Computed values

| formula | symmetry | case | functional | magnetic moment per atom [μB per atom] |
|---|---|---|---|---|
| FeMnTi2(110) slab | Fm-3m | 8.3 Å thick film | DFT (PBEsol) | 0.36 |
| LiAg3Ru2O6 | C2/m | - | r2SCAN+rVV10 | 0.33 |